Simulation summary

Compound & Space group & System & Functional & Mean atomic volume [Å³ per atom] \\
\hline
K2TeI2Br2 & #38 & - & PET-OMAD-S (machine-learned potential) & 38.4 \\
IrSnTe4 & #10 & - & BEEF-vdW & 29.1 \\
Ti2BiSb3 & Fmm2 & -0.5% biaxial strain in the (001) plane & GAM & 21.8 \\
HfRh3B & Pm-3m & - & DFT-PBEsol & 13.5 \\